Computed values

r²SCAN predicts that orthorhombic Ga4Rh5Cr (Pmmm) has an electric field gradient Vzz at Cr of 0.79 ×10²¹ V/m², a (Vxx − Vyy)/Vzz at the Cr site of 0.70, a magnitude of e²qQ/h at the Cr site of 2.88 MHz and a max. NQR freq. (Cr) of 1.55 MHz.